Computed values

Al₇P₂As₂Sb₃ (Cm), Se dopant on an As site (site 1 of 2), 1 in 6
functional: DFT-PBEsol
remark: doubtful
total spin moment per cell: 0.257 μ_B
highest spin moment of any atom: 0.004 μ_B

Hf₂ZrS₆ (C2/m), isolated sheet, 2 layers
functional: vdW-DF-C09
cleavage energy: 0.5 J/m^2

MoGeSi (Cmmm), (010) surface, 12.1 Å film
functional: DFT-PBEsol
electronic DOS in a window of about ±0.2 eV centered on the Fermi energy: 0.410 states/eV per atom

NbAs2 (C2/m), neutral B interstitial, 36-atom cell, Nb-rich
functional: DFT-PBE
remark: doubtful
ΔE_f: 2.3 eV